crystal & space group & method & result \\
\hline
C3H6N4O3 & C2/c & r²SCAN+rVV10 & n(C 2p) per atom summed over filled states 1.7; barycentre of the filled part of the C 2p band referenced to the valence band edge E_v -6.15 eV; n(H 1s) per atom summed over filled states 0.5; barycentre of the filled part of the H 1s band referenced to the valence band edge E_v -7.42 eV; n(O 2p) per atom summed over filled states 4.7; barycentre of the filled part of the O 2p band referenced to the valence band edge E_v -2.57 eV \\
C5H8O5Zn & P21/c & r²SCAN+rVV10 & density of states effective mass of holes 12 m0; valence-band effective DOS at room temperature 1e+21 cm^-3; energy separation between the two highest valence bands 0.00 eV \\
tetragonal TiPd₆Pt & P4/mmm, #123 & r2SCAN & R(450 nm) 66 %; R(550 nm) 68 %; R(633 nm) 70 %; R(650 nm) 70 % \\
hexagonal BaAuZn & P-6m2, #187 & r2SCAN & average net Bader charge per Ba atom 1.26 e; average net Bader charge per Au atom -1.16 e; average net Bader charge per Zn atom -0.10 e \\
Sr2Pd4As3 & I-4m2 & r2SCAN & compression modulus 92 GPa \\
orthorhombic La₂Fe₂₅P₁₂ & Pbam, #55 & r2SCAN & plasma frequency 1.42 eV; rms Fermi velocity ⟨v_F²⟩^(1/2) 1.43 ×10⁵ m/s; interconnect figure of merit ρλ 39.7 ×10⁻¹⁶ Ω m²; minimum plasma frequency 0.81 eV; largest intraband plasma frequency 2.06 eV; best-axis ρλ 21.3 ×10⁻¹⁶ Ω m² \\
tetragonal Cs₂RuBr₂Cl₄ & I4/mmm, #139 & r²SCAN+rVV10 & magnetization M 0.00 μB/atom \\
triclinic MoCl₅ & P-1, #2 & r²SCAN+U+rVV10 shifted to the HSE06 gap & theoretical absorption threshold measured from the band-gap energy 0.13 eV; energy at which direct absorption first reaches 10 per micrometre 2.23 eV; direct absorption coefficient at 589 nm 3.7 per μm; ideal solar cell efficiency η (thickness L = 0.5 μm, direct absorption) 29.6 % \\